Simulation summary

When a 2D sheet of cupric chloride (CuCl2) (uniaxially strained in-plane by +2.4%, normal to a shortest lattice vector) is calculated with r2SCAN, the ionization energy is 7.10 eV.
When a sheet of USbAsO6 (+3% biaxial strain in its plane) is calculated with vdW-DF-cx (remark: doubtful), the ionization energy is 6.43 eV.
We ran rev-vdW-DF2 on a 2D sheet of TaReS2Se2 (remark: doubtful) and found that its ionization energy is 5.97 eV.
When a 2D sheet of WMoO6 is calculated with r2SCAN (remark: doubtful), the ionization energy is 8.53 eV.
When a 2D sheet of tin(IV) sulfide (SnS2) (in-plane strain: +2%, biaxial) is calculated with SCAN, the ionization energy is 7.26 eV.
When a sheet of In3Ga3Se4Te2 is calculated with rSCAN (remark: doubtful), the ionization energy is 5.78 eV.
When a 2D sheet of Pb2SeTe is calculated with rMS-RPBEl (remark: doubtful), the ionization energy is 4.23 eV.
When a 2D sheet of Ge2Bi2S5 (lattice fixed to that of Ge2Bi2Se5) is calculated with TASK, the ionization energy is 6.01 eV.
We ran r2SCAN on a sheet of InSe (+1.6% uniaxial strain along a shortest lattice vector, other dimensions held) and found that its ionization energy is 6.17 eV.
We ran LDA on a 2D sheet of As5P (in-plane strain: +3%, biaxial) (remark: doubtful) and found that its ionization energy is 4.56 eV.
When a 2D sheet of Sc2Sb2STe5 is calculated with PBEsol (remark: doubtful), the ionization energy is 5.10 eV.
We ran LDA on a 2D sheet of CoCrS2Br2 (uniaxial strain εxx = -2%, x ∥ shortest lattice vector) and found that its ionization energy is 5.74 eV.
When a 2D sheet of SnSSe is calculated with LDA+SOC (remark: doubtful), the ionization energy is 6.43 eV.
We ran PBEsol+U on a 2D sheet of thorium nitride iodide (ThNI) and found that its ionization energy is 5.88 eV.
When a sheet of BiSbTe3 is calculated with HSE06@PBE, the ionization energy is 5.30 eV.
When a 2D sheet of ScSbSe3 (in-plane strain: +0.8%, biaxial) is calculated with LAK (remark: doubtful), the ionization energy is 6.73 eV.